Computed values

Al$_{7}$BN$_{8}$ (space group Cm), Si$_\text{Al}$ defect, an ordered alloy, on the 4b site with 4 N neighbours at a mean 1.88 Å, with the pure elements as reservoirs by rev-vdW-DF2 with HSE06 band edges (remark: a lower state may be missing; not checked against measurements) => defect formation energy with E$_{F}$ halfway between the VBM and CBM 0.16 eV, thermodynamically stable charge state at E$_{F}$ = E$_{VBM}$ + E$_{g}$/2 1 e
cubic boron monoarsenide, Sn$_\text{As}$ defect, with the pure elements as reservoirs by r2SCAN with HSE06 band edges (remark: not checked against measurements) => defect formation energy with E$_{F}$ halfway between the VBM and CBM 2.05 eV, thermodynamically stable charge state at E$_{F}$ = E$_{VBM}$ + E$_{g}$/2 -1 e
HfZrO$_{4}$ (hafnium zirconate) (space group P$\bar{1}$), In$_\text{Hf}$ defect, an ordered alloy, with the pure elements as reservoirs by HSE (remark: a hybrid suits this metal reservoir poorly; not checked against measurements) => defect formation energy with E$_{F}$ halfway between the VBM and CBM 6.65 eV, thermodynamically stable charge state at E$_{F}$ = E$_{VBM}$ + E$_{g}$/2 -1 e, charge-state +2 formation energy (E$_{F}$ at the VB maximum) 7.00 eV, charge-state +1 formation energy (E$_{F}$ at the VB maximum) 7.58 eV, charge-state -1 formation energy (E$_{F}$ at the VB maximum) 9.38 eV
AlSb (aluminium antimonide), O$_\text{i}$ defect, with the pure elements as reservoirs by rev-vdW-DF2 with HSE06 band edges (remark: a lower state may be missing; not checked against measurements) => defect formation energy with E$_{F}$ halfway between the VBM and CBM -2.54 eV, thermodynamically stable charge state at E$_{F}$ = E$_{VBM}$ + E$_{g}$/2 -2 e